Calculated properties

CaBiAuSe$_3$ in P2$_1$/m, no. 11 by r2SCAN+rVV10 → bulk modulus 52 GPa